Computed values

magnesium zinc selenide (Mg4ZnSe5) (R3m), uniaxial [1-100] strain of +1.5% by HSE06 -> V/N 25.9 Å³/atom
calcium magnesium arsenide (CaMg5As4) (P-3m1) by MACE-MPA-0 (machine-learned potential) -> V/N 22.8 Å³/atom
FrRb2I2Br (Cm) by r2SCAN -> min. optical phonon freq. at Γ (imag. as negative) 22.45 cm^-1, relative permittivity εr (electronic contribution, averaged over directions) 2.615, isotropically averaged refractive index n(λ → ∞) 1.617
Ca3RhC4 (C2/m) by r2SCAN -> E_form -0.34 eV/atom